(111) surface of copper, initially bare, with 4.6 iodine atoms added per square nanometer, recoil ejection of CuI from the surface, CuI kicked as a unit along the outward surface normal, shared ligands included, bound by 9 Cu-Cu and 2 I-Cu bonds, Cu 2.22 Å below the topmost atom, 0.66 nm² supercell, T = 0 K, one 6.109 eV recoil trajectory
functional: r2SCAN molecular dynamics
max. displacement in the slab as the CuI group gets clear: 2.53 Å